DFT results

At the r²SCAN level, amorphous SiO2/largely crystalline HfO2 with an oxide layer of 75% Sc and 25% In (remark: a learned potential made the glass) shows a ΔVth of -0.006 V, an extra thickness of 2.197 Å and a formation energy per cation from the crystalline oxide of 0.263 eV.

At the r²SCAN level, amorphous SiO2/largely crystalline HfO2 with an oxide layer of 50% Gd and 50% La (remark: a learned potential made the glass) shows a ΔVth of -0.617 V, an extra thickness of 2.789 Å and a formation energy per cation from the crystalline oxide of -0.343 eV.

At the r²SCAN level, the amorphous-SiO2/mostly crystalline HfO2 interface with an oxide layer of Rb at a dose of 10.9×10¹⁴ cations per cm² (remark: a learned potential made the glass; this method failed its lab check) shows a ΔVth of -2.973 V, an extra thickness of 4.293 Å and a formation energy per cation from the crystalline oxide of -1.456 eV.

At the r²SCAN level, an a-SiO2/mostly crystalline HfO2 interface with a 50/50 Al/B mixed-oxide layer (remark: a learned potential made the glass) shows a ΔVth of 0.003 V, an extra thickness of 2.056 Å and a formation energy per cation from the crystalline oxide of 0.246 eV.

At the r²SCAN level, amorphous SiO2/largely crystalline HfO2 with an oxide layer of 75% La and 25% Lu (remark: a learned potential made the glass) shows a ΔVth of -0.518 V, an extra thickness of 2.820 Å and a formation energy per cation from the crystalline oxide of -0.370 eV.

At the r²SCAN level, amorphous SiO2/largely crystalline HfO2 with a mixed oxide layer of 50% Pm and 50% Zr at 3.6×10¹⁴ cations/cm² (remark: a learned potential made the glass; this method failed its lab check) shows a ΔVth of -0.258 V, an extra thickness of 1.333 Å and a formation energy per cation from the crystalline oxide of 0.050 eV.

At the r²SCAN level, an a-SiO2/mostly crystalline HfO2 interface with a 75/25 Gd/Dy mixed-oxide layer (remark: a learned potential made the glass) shows a ΔVth of -0.475 V, an extra thickness of 2.654 Å and a formation energy per cation from the crystalline oxide of -0.159 eV.

According to r²SCAN, amorphous SiO2/largely crystalline HfO2 with an oxide layer of 75% Ti and 25% C (remark: a learned potential made the glass) has a ΔVth of -0.143 V, an extra thickness of 2.799 Å and a formation energy per cation from the crystalline oxide of 0.102 eV.